Calculated properties

We ran rev-vdW-DF2 on the reaction CHCHCHCHC* → CCHCHCHC* + H* on Al/Ru-terminated RuAl(110) (remark: not checked against measurements) and found that its Δ_rE for separately adsorbed species is -0.61 eV.

We ran optB88-vdW//rev-vdW-DF2 on the elementary step CHCHCCHCHCHCO* + * → CHCHCHCCHCH* + CO* on Rh(100) (remark: the same calculation in rev-vdW-DF2 missed its lab check) and found that its activation barrier relative to the adsorbed reactant is 0.86 eV.

We ran optB88-vdW//rev-vdW-DF2 on NH2 adsorbed on Mo(110) precovered with 1.8 CH2CHCHCH2 per nm² (1.12 nm² cell) (remark: the same calculation in rev-vdW-DF2 missed its lab check on clean surfaces; the layer has a lower arrangement that the search missed) and found that its formation energy ΔE_f with respect to gaseous NH3 and H2 is -1.28 eV and its weakening of adsorption relative to the clean surface (positive if weaker) is -0.01 eV.

When an O atom (bonded to H and C, and to Zn of the surface; donating an H bond to S) of intact adsorbed MeOH on bare zinc-blende ZnS(110) (adsorption density 0.82 nm⁻²) is calculated with r2SCAN+rVV10, the bond distance R(O–H) is 0.97 Å, the bond distance R(O–C) is 1.44 Å, the length of the O-Zn bond to the substrate is 2.08 Å, the H-to-acceptor separation in the H bond donated to sulfur is 2.48 Å and the z − z(top heavy atom of the adsorbate-free surface) is 1.3 Å.

When a defect pair of the O vacancy and interstitial H in zircon (ZrSiO4) (charge -2, spin 1/2, about C1 symmetry, nucleus: Zr with 1 H at 2.02 Å and 7 O at 2.11 to 2.33 Å, 3.15 Å from the atom with the most spin) is calculated with hybrid DFT (HSE06) (remark: not checked against measurements), the quadrupolar coupling constant of ⁹¹Zr is 22.4 MHz and the quadrupole asymmetry parameter is 0.14.

When interstitial hydrogen near the interface between SiO2 and Si(001) (d = 0.6 Å from interface 1 into a-SiO2, bonding: 2 Si (q = +1), 1 Si (q = -1)) is calculated with HISS (remark: one site in one model; its depth differs with its charge; the same calculation in HSE06 missed its lab check), the trap energy E_T − E_V for the +1/-1 transition, referenced to the Si valence band is 1.12 eV.

When an O atom (bonded to 2 Ga and 2 Zn at 1.88 to 2.16 Å) in amorphous Ga-Zn oxide (Ga:Zn = 1:1) (defect-free, quenched sample 3) is calculated with DFT (r2SCAN) (remark: such values missed their lab check; a learned potential made the glass), the ¹⁷O quadrupole coupling C_Q (eQV_zz/h) is 2.03 MHz and the η (EFG) is 0.22.

We ran RPBE//r2SCAN+rVV10 on the reaction O-H* + O-SiCl3* → (O)2SiCl2* + HCl (later ligand exchange; following O-H* + SiCl4 → O-SiCl3* + HCl; the grafted Si is bonded to two O and one OH of the surface) on hydroxylated m-HfO2(001) slab carrying 7.6 bridging OH groups per square nanometre (simulation cell of area 1.06 nm²) (remark: not checked against measurements) and found that its reaction energy to the separated products is -0.23 eV, its reaction energy to the adsorbed products, before desorption is -0.13 eV and its gaseous product desorption energy is -0.10 eV.

We ran DFT (r2SCAN) on an O atom (bonded to 3 Ga; 2.65 Å from the defect) (the lower in coupling of 2 such) at an O vacancy holding one H (charge +1; as H on metal; the missing O was bonded to 3 Ga; nearest metals Ga at 1.9 Å, Ga at 1.9 Å, Ga at 2.2 Å, Ga at 3.2 Å and Ga at 3.4 Å) in a-Ga2O3 (remark: such values missed their lab check; a learned potential made the glass; the sign means little, as η is near 1) and found that its ¹⁷O quadrupole coupling C_Q (eQV_zz/h) is -4.51 MHz and its η (EFG) is 0.92.

We ran HISS on boron substituting for silicon with added hydrogen close to the interface between Si4O5N2 and Si(001) (7.7 Å on the silicon side of interface no. 1) (remark: one site in one model; not checked against measurements) and found that its E_b(H) at constant q = -1 (vs. free H atom, E_b > 0 means bound) is 1.01 eV, its H binding energy with respect to the isolated atom, Fermi energy at the valence-band edge of Si (positive if binding is favourable) is 2.66 eV, its binding energy E_b with respect to a free H atom (E_F at Si mid-gap, E_b > 0 if bound) is 1.96 eV and its binding energy relative to an isolated H atom with the Fermi level at the Si conduction band minimum (positive = bound) is 1.25 eV.

We ran CCSD(T)//ωB97X-D3(BJ) on the gas-phase dissociative electron attachment e⁻ + SiMe2(OEt)2 → SiMe(OEt)2⁻ + CH3 (remark: not checked against measurements) and found that its thermochemical threshold E_th(0 K) is 2.86 eV.

When the gas-phase ion-pair formation e⁻ + NbCl4(OiPr) → NbCl4⁻ + OiPr⁺ (rearranged) + e⁻ is calculated with PBE0-D3(BJ)//ωB97X-D3(BJ) (remark: not checked against measurements), the thermochemical threshold E_th(0 K) is 6.38 eV.

We ran DFT (r2SCAN) on InGaZnO4 (R3m) with B on 11.1% of the Ga sites (1.4×10²¹ cm⁻³) (crystal with Ga and Zn in separate layers, periodic array of neutral dopants, at the undoped r2SCAN lattice, a competing form, site symmetry m) (remark: not checked against measurements) and found that its energy relative to the preferred form with site symmetry m is 0.25 eV, its mean NN distance d_NN of B is 1.779 Å, its smallest interatomic separation between B and its nearest neighbors (NN) is 1.506 Å, its maximum nearest-neighbour distance of B is 2.736 Å and its off-centre displacement of boron is 0.48 Å.

We ran r2SCAN+rVV10 on the etch step (*Ge)2(*SiH)Ge• + HBr(g) → (*Ge)2(*SiH)GeBr + H(g) (the dangling bond taking Br from HBr) on Si0.5Ge0.5(100)-(2×1), with one H on each dimer atom (1.22 nm² cell) (remark: one random arrangement of the alloy) and found that its change in supercell dipole along the outward surface normal, from the pre-reaction surface to the post-reaction surface free of gaseous products is -0.20 e Å.

When a defect pair of Ca at the Ga position and Mn at the Ga position in hexagonal GaN (charge +1, spin 1, about Cs symmetry, nucleus: Ga with 4 N at 1.91 to 2.02 Å, 3.25 Å from the atom with the most spin, mean of 2 alike) is calculated with r2SCAN on HSE06 geometries (remark: the isotropic part lacks core polarization; in a test radical the isotropic part was over 25% off the all-electron value), the isotropic hyperfine parameter a(⁶⁹Ga) is 25.5 MHz and the ⁶⁹Ga anisotropic hyperfine parameter b (A∥ = a + 2b) is 2.52 MHz.

When 2H-MoS2 (P63/mmc) with a substitutional F_S density of 7.7×10²⁰ cm⁻³ (2.08% of the S sublattice) (bulk van der Waals crystal, ordered neutral dopants, lattice fixed at undoped-host r2SCAN+rVV10 values, m (Cs) site, without spin-orbit coupling) is calculated with LAK on r2SCAN+rVV10 geometries (remark: not checked against measurements; another form is close in energy, and other methods may prefer it), the K conduction valley energy referenced to the CBM in the undoped host is 0.040 eV and the change on doping of the K conduction-band valley energy relative to E_C is -0.020 eV.